zinc-blende SiGe [F-43m], +1.2% shear strain between [001] and [110] | PET-MAD-S 1.6 (machine-learned potential) | lowest zone-center optical phonon frequency (negative if imaginary): 410.5 cm-1 | orientation-averaged phonon thermal conductivity at 300 K: 132.9 W m⁻¹ K⁻¹ | mean κ_lat of the monoisotopic crystal at T = 300 K: 190.2 W m⁻¹ K⁻¹
Cu2ZnSiS2Te2 [C2], -0.75% biaxial strain in the (001) plane | HSE06 | lowest zone-center optical phonon frequency (negative if imaginary): 66.01 cm-1
Eu3Mg2Cu2P4 [P-3m1, trigonal] | r2SCAN | lowest zone-center optical phonon frequency (negative if imaginary): 57.26 cm-1
CsInSe [Cmcm, orthorhombic] | LDA | lowest zone-center optical phonon frequency (negative if imaginary): 36.61 cm-1
ZrPt2Ga [P6_3/mmc, hexagonal] | HSE06 | lowest zone-center optical phonon frequency (negative if imaginary): 63.31 cm-1
Mo2PtNi [Pmm2, orthorhombic] | r2SCAN | lowest zone-center optical phonon frequency (negative if imaginary): 108.5 cm-1
Ca2AuGa3 [Cm, monoclinic], ε_[001] = -2.4%, uniaxial | PBEsol | lowest zone-center optical phonon frequency (negative if imaginary): 77.26 cm-1
Sr2Fe2OSe2F2 [I4/mmm] | r2SCAN | lowest zone-center optical phonon frequency (negative if imaginary): 72.46 cm-1
MgCd3S2Se2 [R3m, rhombohedral], (0001) plane strained biaxially by -2% | r2SCAN | lowest zone-center optical phonon frequency (negative if imaginary): 55.43 cm-1
Sm2O2S [P-3m1, trigonal] | PBEsol | lowest zone-center optical phonon frequency (negative if imaginary): 103.6 cm-1
HfNbTa2C4 [P2/m] | PET-OMat-S (machine-learned potential) | lowest zone-center optical phonon frequency (negative if imaginary): 94.43 cm-1
ZnGaAlS2O2 [C2], +2% biaxial strain in the (001) plane, other dimensions held | MACE-MPA-0 (machine-learned potential) | lowest zone-center optical phonon frequency (negative if imaginary): 66.35 cm-1
Mg2Pd2Al [Immm, orthorhombic] | r2SCAN | lowest zone-center optical phonon frequency (negative if imaginary): 82.17 cm-1
InAl3P2Sb2 [Cm] | LDA | lowest zone-center optical phonon frequency (negative if imaginary): 44.75 cm-1
Li3LaAs2 [P-3m1, trigonal] | optB88-vdW | lowest zone-center optical phonon frequency (negative if imaginary): 109.0 cm-1
Ga5NP3As [R3m, rhombohedral] | MACE-MPA-0 (machine-learned potential) | lowest zone-center optical phonon frequency (negative if imaginary): 48.27 cm-1